First-principles data

formula; symmetry; method; volume per atom [Å^3/atom]
Ge3N4; P31c; r²SCAN; 12.4
Hf₂Te₅; P2₁/m; r2SCAN+rVV10; 30.6